Computed values

Task: estimate the PET-MAD, by classical dynamics result for Al4B6O15 (R3) (temperature: 1600).
Answer: linear thermal expansivity α averaged over 300–1600 K in MD with a foundation potential 8.5 10⁻⁶/K